GGA-PBEsol gives Sb substituting for Se (site 2 of 3) in Ba6SSe5 [C2/m] (1 in 20) a substitution energy of 3.4 eV.

SCAN+rVV10 gives Sn substituting for Mg in Ba2MgGa7 [P-4m2] (1 in 4) (remark: doubtful: it includes the strain energy of another functional's geometry) a substitution energy of -0.2 eV.

HSE06 hybrid DFT gives an As dopant on a Se site in ordered ZnS0.5Se0.25Te0.25 [I-4, #82] (site fraction 1/5) a substitution energy of 2.3 eV.

HSE06 hybrid DFT gives Si substituting for Cu in Cu3AsS4 [P-43m] (1 in 12) (remark: doubtful: it includes the strain energy of another functional's geometry) a substitution energy of -0.1 eV.

r2SCAN meta-GGA gives a Sr dopant on a Rb site in RbCuC2 [P4_2/mmc, #131] (site fraction 1/8) a substitution energy of -0.6 eV.

r2SCAN meta-GGA gives Ge substituting for Si in Cu2ZnSiS4 [Pc] (1 in 4) a substitution energy of 1.0 eV.

r2SCAN meta-GGA gives a Sc dopant on a Bi site in trirutile-type MgBi2O6 (site fraction 1/8) a substitution energy of -3.5 eV.

r²SCAN+SOC gives N substituting for As in Al4PAs2Sb [Amm2] (1 in 12) (remark: doubtful: it includes the strain energy of another functional's geometry) a substitution energy of 0.2 eV.

r2SCAN meta-GGA predicts that a Ga dopant on an In site in CaLaZnIn [F-43m, #216] (site fraction 1/8) has a substitution energy of 0.0 eV.

PET-MAD-S 1.6 (machine-learned potential) predicts that a Nb dopant on a vanadium site in V2W3N5 [P-6m2, #187] (site fraction 1/8) has a substitution energy of 0.2 eV.

GGA-PBEsol gives a Se dopant on a Bi site in cubic K3Bi (site fraction 1/8) (remark: doubtful) a substitution energy of -0.8 eV.

vdW-DF3-opt2 gives a Sn dopant on an In site in BaIn2Sb [P4mm, #99] (site fraction 1/16) (remark: doubtful: it includes the strain energy of another functional's geometry) a substitution energy of 0.2 eV.

r2SCAN meta-GGA predicts that a Ni dopant on an Al site in cubic AlAs (site fraction 1/16) has a substitution energy of 2.4 eV.

BEEF-vdW gives an As dopant on a Se site in ordered In0.25Ga0.75Te0.75Se0.25 [P3m1, #156] (site fraction 1/4) (remark: doubtful: it includes the strain energy of another functional's geometry) a substitution energy of 1.3 eV.

GGA-PBEsol gives Sn substituting for In in Zr5InPb3 [P63/mcm] (1 in 4) a substitution energy of -0.6 eV.

r2SCAN meta-GGA gives a N dopant on a C site in Ti2CO [I4_1/amd, #141] (site fraction 1/8) a substitution energy of -1.4 eV.

r²SCAN+D3(BJ)-ATM gives an Au dopant on a Mg site in MgAg2GeO4 [I-4, #82] (site fraction 1/4) (remark: doubtful: it includes the strain energy of another functional's geometry) a substitution energy of 7.1 eV.

HSE06 hybrid DFT predicts that a Cr dopant on a vanadium site in A15 V3Co (site fraction 1/24) has a substitution energy of 1.7 eV.

BEEF-vdW gives a Ge dopant on a Bi site in Ba2Bi2O2Se3 [C2/m, #12] (site fraction 1/6) (remark: doubtful: it includes the strain energy of another functional's geometry) a substitution energy of 0.8 eV.

HSE06 hybrid DFT predicts that an I dopant on a Te site (site 1 of 3) in Zr5Te6 [P-3m1, #164] (site fraction 1/18) has a substitution energy of 0.9 eV.

SevenNet-0 (machine-learned potential) gives a Ru dopant on a Fe site in V2MoFe [Fm-3m, #225] (site fraction 1/8) a substitution energy of -0.6 eV.

PET-OMat-S (machine-learned potential) gives a W dopant on a Mo site (next to 8 Mo and 4 Ni) in Mo9PtNiCu [P4mm, #99] (site fraction 1/36) a substitution energy of 0.1 eV.

vdW-DF-C09 predicts that an Y dopant on a Ba site (site 3 of 4) in Ba7In3O2 [P2/m, #10] (site fraction 1/14) (remark: doubtful: it includes the strain energy of another functional's geometry) has a substitution energy of -0.2 eV.

r²SCAN+SOC gives a Zr dopant on an Y site (14-fold site) in Y6PtIn2 [P-62m, #189] (site fraction 1/18) (remark: doubtful: it includes the strain energy of another functional's geometry) a substitution energy of 0.3 eV.